Computed values

Sr4Ir2NiPtGa8 (Cm) was studied in DFT-r2SCAN, where its near-Fermi-level density of states (DOS, window half-width ≈ 0.4 eV) equals 0.450 states/eV per atom and its formation energy referenced to the Amm2 phases of Sr2IrPtGa4 and Sr2IrNiGa4 equals 1.096 meV per atom.

Within HISS, Pd8Cd7AuBi2 (C2) (remark: doubtful: it includes the strain energy of another functional's geometry) is found to have a formation energy referenced to the I4/mmm phases of Pd4Au4Bi and Pd4Cd4Bi of -17.99 meV per atom.

Within DFT-r2SCAN, CoNi3Pt4Se16 (P1) (remark: doubtful: it includes the strain energy of another functional's geometry) is found to have a formation energy referenced to the P1 phases of CoPtSe4 and NiPtSe4 of -7.748 meV per atom.

Within PBEsol+DMFT, a neutral Y vacancy (V_Y) in YNi4Sb2 (P4_2/mnm) (28-atom supercell) is found to have a largest long-lived d-shell local moment in the paramagnetic state of 0.119 Bohr magnetons and a largest instantaneous d-shell moment m_inst of 0.997 Bohr magnetons.

Within DFT-PBEsol, Gd substituting for La (18-fold site) in LaCo4B (P6/mmm) (1 in 6) is found to have a substitutional energy of -0.61 eV.

Within DFT-PBEsol, a neutral Cu vacancy in FePtCu (Imm2) (27-atom cell) is found to have a near-Fermi-level density of states (DOS, window half-width ≈ 0.4 eV) of 0.641 states/eV per atom, an electron spin polarization in an energy window around EF of -44.59 %, a total spin magnetic moment of the cell of 29.33 Bohr magnetons and a maximum site-projected spin moment of 2.972 Bohr magnetons.

Within DFT-HSE06, the (10-10) facet of Y3Ag3Si2Ge (P-62m) (t_film = 18.1 Å) is found to have a vacuum work function of 2.73 eV.

Within evGW0@r2SCAN, RbKN6 (I422) is found to have a calculated band gap Eg of 7.32 eV.

Within DFT-r2SCAN, the (010) surface of BaAgVTe3 (P21/m) (8.5 Å film) is found to have a mean NN distance of 2.791 Å, a geometric slab thickness excluding atomic radii of 7.545 Å and a closest atom–atom distance of 2.551 Å.

Within vdW-DF, a neutral O interstitial defect (O_i) in Li3Tl (Fm-3m) (lithium-rich, 32 atoms/cell) (remark: doubtful: it includes the strain energy of another functional's geometry) is found to have an E_f of -3.79 eV.

CoNiSnSb (Pmma) was studied in DFT-PBEsol, where its vt (polycrystal) equals 2.708 km s⁻¹ and its elastic-constant Debye temperature TD equals 353.4 K.

Within DFT-r2SCAN, the (11-20) facet of Zr4Sn2CN (P-3m1) (t_film = 8.3 Å) is found to have a mean NN distance of 2.405 Å, a geometric slab thickness excluding atomic radii of 6.753 Å and a closest atom–atom distance of 2.119 Å.

Within DD-RSH-CAM, Sc2In3GaN6 (Cm) is found to have a calculated width of the largest electronic gap close to EF of 2.209 eV and a calculated energy separation between the highest filled and lowest empty states of 2.209 eV.

A Fe dopant on a Ni site (Fe_Ni) in Pd6NiCu (P4/mmm) (1 out of 4) was studied in DFT-PBEsol, where its near-Fermi-level density of states (DOS, window half-width ≈ 0.4 eV) equals 1.272 states/eV per atom, its electron spin polarization in an energy window around EF equals -22.60 %, its total spin magnetic moment of the cell equals 8.301 Bohr magnetons and its maximum site-projected spin moment equals 3.308 Bohr magnetons.

Hf3Ti3Ni4Zn2 (I4/mmm) was studied in GAM (remark: doubtful: it includes the strain energy of another functional's geometry), where its E_form equals -0.19 eV per atom.

Within DFT-HSE06, the (010) surface of Li2NbO3 (C2/m) (8.8 Å film) is found to have a calculated lowest direct band-gap energy E_dir of 2.723 eV.